Simulation summary

| crystal | case | method | remark | result |
|---|---|---|---|---|
| clean Si(100)-p(2×2) with buckled dimers | surface Si atom (bonded to 3 Si, and to C of the adsorbate; 0.2 Å below the adsorbate-free surface's top heavy atom) beside reacted AlMe3 (split into C2H6Al (on Si) and CH3 (on Si)), surface coverage 0.85 nm⁻² | r2SCAN ΔSCF on r2SCAN+rVV10 geometries | its lab check passed, but had no case like this; other products may be lower | binding energy Eb of the silicon 2p3/2 level with respect to the vacuum level of the surface without adsorbates (calibrated to one measured line) 104.47 eV; Si 2p3/2 BE shift from the substrate signal 0.23 eV; initial-state Si 2p3/2 chemical shift referenced to the substrate signal 0.02 eV; Si 2p3/2 core-level shift from the substrate line (final-state part only) 0.21 eV |
| am-SiO2 with a surface OH concentration of 4.1 per nm² | Si atom (in C4H12NSi; bonded to 2 H and N, and to O of the surface) of the adsorbed product of the step O-H* + SiH2(NHtBu)2 → O-SiH2(NHtBu)* + tBuNH2, surface coverage 0.69 nm⁻² | r2SCAN ΔSCF on r2SCAN+rVV10 geometries | its lab check passed, but had no case like this; one small patch, and a learned potential made the glass; the surface is metastable, as it has a lower form; the product may have lower forms | binding energy Eb of the silicon 2p3/2 level with respect to the vacuum level of the surface without adsorbates (calibrated to one measured line) 107.46 eV; Si 2p3/2 BE shift from the substrate signal -1.40 eV; initial-state Si 2p3/2 chemical shift referenced to the substrate signal -1.37 eV; Si 2p3/2 core-level shift from the substrate line (final-state part only) -0.03 eV |
| pristine TiN(100) | Si atom (in C3H7Cl2Si; bonded to C and 2 Cl, and to Ti of the surface) of reacted Si(nPr)Cl3 (split into C3H7Cl2Si (on Ti) and Cl (on Ti)), surface coverage 0.86 nm⁻² | r2SCAN ΔSCF on r2SCAN+rVV10 geometries | its lab check passed, but had no case like this; other products may be lower | binding energy Eb of the silicon 2p3/2 level with respect to the Fermi energy after calibration to one experimental line 101.14 eV |
| bare C54-TiSi2(001) | Si atom (bonded to 3 H, and to Si and Ti of the surface) of intact adsorbed Si2H6, coverage 0.64 per nm² | r2SCAN ΔSCF on r2SCAN+rVV10 geometries | its lab check passed, but had no case like this; the thin slab distorts; the surface is metastable, as it has a lower form; partly dissociated, with a bond stretched by over 18%; at best metastable, as a reacted form is lower | binding energy Eb of the silicon 2p3/2 level with respect to the Fermi energy after calibration to one experimental line 99.95 eV; Si 2p3/2 BE shift from the substrate signal 0.98 eV; initial-state Si 2p3/2 chemical shift referenced to the substrate signal 0.46 eV; Si 2p3/2 core-level shift from the substrate line (final-state part only) 0.52 eV |
| bare Pnma-NiSi(010) (shortest cell edge along b) | surface Si atom (bonded to 4 Ni and Si, and to O of the adsorbate; 0.1 Å above the adsorbate-free surface's top heavy atom; one of 2 alike) beside reacted EtCOOH (split into C3H5O (on Ni and Si) and OH (on Si)), surface coverage 0.89 nm⁻² | PBEsol ΔSCF on r2SCAN+rVV10 geometries | its lab check passed, but had no case like this; the thin slab distorts; the surface is metastable, as it has a lower form; other products may be lower | binding energy Eb of the silicon 2p3/2 level with respect to the Fermi energy after calibration to one experimental line 99.88 eV; Si 2p3/2 BE shift from the substrate signal 0.11 eV |
| bare CoSi2(111), ending in a Si-Co-Si trilayer | surface Si atom (bonded to 3 Co, and to O of the adsorbate; 0.1 Å above the adsorbate-free surface's top heavy atom) beside intact adsorbed HCHO, coverage 0.91 per nm² | RPBE ΔSCF on r2SCAN+rVV10 geometries | its lab check passed, but had no case like this | binding energy Eb of the silicon 2p3/2 level with respect to the Fermi energy after calibration to one experimental line 99.62 eV; Si 2p3/2 BE shift from the substrate signal 0.12 eV |
| clean (0001) surface of β-Si3N4 | surface Si atom (bonded to 3 N, and to O of the adsorbate; 1.7 Å below the adsorbate-free surface's top heavy atom; one of 2 alike) beside reacted O3 (split into O (on Si) and O2 (on N and Si)), surface coverage 0.67 nm⁻² | HSE06 ΔSCF on r2SCAN+rVV10 geometries | its lab check passed, but had no case like this; the surface is metastable, as it has a lower form; other products may be lower | binding energy Eb of the silicon 2p3/2 level with respect to the vacuum level of the surface without adsorbates (calibrated to one measured line) 107.27 eV; Si 2p3/2 BE shift from the substrate signal 0.46 eV |
| 4H-SiC(0001), with one H on each top Si atom | surface Si atom (bonded to 3 C, and to C of the adsorbate; level with the adsorbate-free surface's top heavy atom) beside reacted CF2 (turned into CHF2 (with H from the slab, on Si)), coverage 1.02 per nm² | HSE06 ΔSCF on r2SCAN+rVV10 geometries | other products may be lower | binding energy Eb of the silicon 2p3/2 level with respect to the vacuum level of the surface without adsorbates (calibrated to one measured line) 105.70 eV; Si 2p3/2 BE shift from the substrate signal 0.06 eV |